At the PBEsol+D3 level, Sr2Sb2O2S3 in C2/m shows an enthalpy of formation of -1.81 eV/atom. At the MGGAC level, Ta₆Te₃S in Amm2 ([010] axis strained uniaxially by -2%) shows a N(E) within ~0.2 eV of EF of 0.558 states/eV per atom.